Simulation summary

gaseous PEt2⁻, singlet, anion of: diethylphosphorus by ωB97X-D3(BJ) -> zero-point energy 3.560 eV
gaseous InMe(NMe2), name: (dimethylamido)(methyl)indium by ωB97X-D3(BJ) -> zero-point energy 3.172 eV
gaseous Hf(NMe2)2(OH), name: bis(dimethylamido)(hydroxo)hafnium by ωB97X-D3(BJ) -> zero-point energy 4.779 eV
gaseous AuCl(N2)⁺, doublet, cation of: chloro(dinitrogen)gold by ωB97X-D3(BJ) -> zero-point energy 0.233 eV, lowest harmonic wavenumber 32 cm-1, highest harmonic wavenumber 2514 cm-1
gaseous Ti(NH2)(NMe2)⁻, doublet, anion of: amido(dimethylamido)titanium by ωB97X-D3(BJ) -> zero-point energy 2.821 eV
gaseous Ir(OAc), name: (acetato)iridium by ωB97X-D3(BJ) (remark: a ground state's spin is unsure) -> zero-point energy 1.389 eV, lowest harmonic wavenumber 25 cm-1, highest harmonic wavenumber 3194 cm-1
gaseous RuF4, name: ruthenium tetrafluoride by ωB97X-D3(BJ) -> zero-point energy 0.238 eV, lowest harmonic wavenumber 88 cm-1, highest harmonic wavenumber 722 cm-1
gaseous Zr(NH2)4, name: tetraamidozirconium by ωB97X-D3(BJ) -> zero-point energy 2.648 eV
gaseous nacnac⁺, singlet, rearranged, cation of: the neutral radical of the N,N'-dimethyl-2,4-pentanediiminato ligand by ωB97X-D3(BJ) -> zero-point energy 5.369 eV
gaseous SnI2⁻, doublet, anion of: tin diiodide by ωB97X-D3(BJ) -> zero-point energy 0.024 eV
gaseous Y(SH)⁺, doublet, cation of: (sulfanyl)yttrium by ωB97X-D3(BJ) -> zero-point energy 0.216 eV
gaseous BH(NMe2)2⁺, doublet, cation of: bis(dimethylamino)borane by ωB97X-D3(BJ) -> zero-point energy 4.869 eV
gaseous AlPhCl2⁺, doublet, cation of: dichloro(phenyl)aluminium by ωB97X-D3(BJ) -> zero-point energy 2.491 eV
gaseous PbMe2, name: dimethyllead by ωB97X-D3(BJ) -> zero-point energy 1.897 eV
gaseous TaCl4(OMe), name: tetrachloro(methoxo)tantalum by ωB97X-D3(BJ) -> zero-point energy 1.303 eV
gaseous Co(CO)3⁺, triplet, cation of: tricarbonylcobalt by ωB97X-D3(BJ) -> zero-point energy 0.620 eV, lowest harmonic wavenumber 68 cm-1, highest harmonic wavenumber 2325 cm-1
gaseous Sb(OEt)2⁻, singlet, anion of: diethoxoantimony by ωB97X-D3(BJ) -> zero-point energy 3.792 eV
gaseous CCl3O⁻, singlet, anion of: trichloromethoxy radical by ωB97X-D3(BJ) -> zero-point energy 0.291 eV, lowest harmonic wavenumber 216 cm-1, highest harmonic wavenumber 1716 cm-1
gaseous W(CO)4(SMe2)⁻, doublet, anion of: tetracarbonyl(dimethyl sulfide)tungsten by ωB97X-D3(BJ) -> zero-point energy 3.002 eV
gaseous MoOCl4⁺, doublet, cation of: tetrachlorooxomolybdenum by ωB97X-D3(BJ) -> zero-point energy 0.257 eV, lowest harmonic wavenumber 54 cm-1, highest harmonic wavenumber 1172 cm-1
gaseous In(tBu)3⁻, doublet, anion of: tris(tert-butyl)indium by ωB97X-D3(BJ) -> zero-point energy 9.820 eV
gaseous HNO⁻, doublet, anion of: nitroxyl by ωB97X-D3(BJ) -> zero-point energy 0.348 eV
gaseous MeSO3H⁻, doublet, in loosely held pieces, anion of: methanesulfonic acid by ωB97X-D3(BJ) -> zero-point energy 1.434 eV
gaseous Rh(OAc)3⁺, doublet, cation of: tris(acetato)rhodium by ωB97X-D3(BJ) -> zero-point energy 4.276 eV